We ran DD-PBE0 on HSE06 geometries on the C_{O}–La_{Hf} pair in monoclinic HfO2 [P2_1/c, #14] (charge +2, spin 1/2, on the O site with 3 Hf at a mean 2.08 Å, about C1 symmetry, nucleus: O with 3 Hf at 2.05 to 2.21 Å and 1 La at 2.44 Å, 2.94 Å from the atom with the most spin) and found that its isotropic ¹⁷O hyperfine coupling a is -8.04 MHz, its axial ¹⁷O hyperfine coupling b (A∥ = a + 2b) is -3.25 MHz, its quadrupole coupling eQVzz/h of ¹⁷O is 0.60 MHz and its net spin on the atom (in its Voronoi cell) is 0.028 electrons.